Computed values

- Pb7S4Se3 (R-3m, #166), R-3m ordering, 29% unlike pairs: LDA cell volume per atom 26.6 Å³ per atom
- Ga2PAs (Pmn2_1, #31), (001) biaxial strain, ε = -1%: PET-OMat-S (machine-learned potential) cell volume per atom 22.0 Å³ per atom
- AlBSb2 (R3m): PBE cell volume per atom 24.6 Å³ per atom
- ZrSnSSe3 (P3m1, #156), (0001) biaxial strain, ε = -1.2%: r2SCAN+D3(BJ) cell volume per atom 24.8 Å³ per atom